DFT results

* dipolar dissociation (DD) channel e⁻ + CHBrI2 → Br⁻ + [CHI2]⁺ + e⁻ (gas phase): CCSD(T)//ωB97X-D3(BJ) (remark: not checked against measurements) thermochemical threshold at 0 K 6.93 eV
* gas-phase dissociative ionization e⁻ + HfCl3(NMe2) → HfCl2(NMe2)⁺ + Cl + 2 e⁻: ωB97M-V//ωB97X-D3(BJ) (remark: not checked against measurements) thermochemical threshold at 0 K 12.12 eV
* gas-phase dissociative ionization e⁻ + Ge(O)Me → GeMe⁺ + O + 2 e⁻: ωB97M-V//ωB97X-D3(BJ) (remark: not checked against measurements) thermochemical threshold at 0 K 11.43 eV
* the gas-phase dissociative electron attachment e⁻ + MgHCl → MgCl + H⁻: PBE0-D3(BJ)//ωB97X-D3(BJ) (remark: not checked against measurements) thermochemical threshold at 0 K 2.17 eV
* reaction Ru(CO)4(N2)(g) + e⁻ → Ru(CO)3(N2)⁻(g) + CO⁺(g) + e⁻: PBE0-D3(BJ)//ωB97X-D3(BJ) (remark: not checked against measurements) thermochemical threshold at 0 K 13.60 eV
* the gas-phase dissociative ionization e⁻ + Al(allyl) → Al + allyl⁺ + 2 e⁻: ωB97M-V//ωB97X-D3(BJ) (remark: not checked against measurements) thermochemical threshold at 0 K 10.76 eV
* the gas-phase dissociative ionization e⁻ + Co(CO)3(NO) → Co(CO)2(NO) + CO⁺ + 2 e⁻: PBE0-D3(BJ)//ωB97X-D3(BJ) (remark: not checked against measurements) thermochemical threshold at 0 K 15.43 eV
* gas-phase ion-pair dissociation e⁻ + C5F12 → CF3CFCF2CF2CF3⁺ (rearranged) + F⁻ + e⁻, parent molecule: perfluoropentane: B2GP-PLYP-D3(BJ)//ωB97X-D3(BJ) (remark: not checked against measurements) thermochemical threshold at 0 K 10.74 eV
* gas-phase electron-impact dissociative ionization e + CF3CN → CF3⁺ + CN + 2e, parent molecule: trifluoroacetonitrile: PBE0-D3(BJ)//ωB97X-D3(BJ) thermochemical threshold at 0 K 13.94 eV
* the gas-phase dissociative ionization e⁻ + GeCl2Br → GeCl2⁺ + Br + 2 e⁻: PBE0-D3(BJ)//ωB97X-D3(BJ) (remark: not checked against measurements) thermochemical threshold at 0 K 11.54 eV
* gas-phase dissociative ionization e⁻ + Si(nPr)F3 → Si(nPr)F2 + F⁺ + 2 e⁻: r²SCAN-D4//ωB97X-D3(BJ) (remark: not checked against measurements) thermochemical threshold at 0 K 24.41 eV
* gas-phase ion-pair formation e⁻ + HfCpCl3 → HfCl3⁺ + Cp⁻ + e⁻: PBE0-D3(BJ)//ωB97X-D3(BJ) (remark: not checked against measurements) thermochemical threshold at 0 K 10.46 eV
* gas-phase negative ion formation via e⁻ + NbCl3 → NbCl2⁻ + Cl: r²SCAN-D4//ωB97X-D3(BJ) (remark: not checked against measurements; a ground state's spin is unsure) thermochemical threshold at 0 K 3.46 eV
* gas-phase dissociative electron attachment e⁻ + WMe → W + CH3⁻: PBE0-D3(BJ)//ωB97X-D3(BJ) (remark: not checked against measurements; a ground state's spin is unsure) thermochemical threshold at 0 K 2.72 eV
* the gas-phase ion-pair formation e⁻ + n-C3F7OCH3 → CH3OCF2CFCF3⁺ (rearranged) + F⁻ + e⁻, parent molecule: heptafluoropropyl methyl ether: B2GP-PLYP-D3(BJ)//ωB97X-D3(BJ) (remark: not checked against measurements) thermochemical threshold at 0 K 9.11 eV
* gas-phase ion-pair formation e⁻ + SiF3(NEtMe) → SiF3⁻ + NEtMe⁺ (rearranged) + e⁻: ωB97M-V//ωB97X-D3(BJ) (remark: not checked against measurements) thermochemical threshold at 0 K 7.21 eV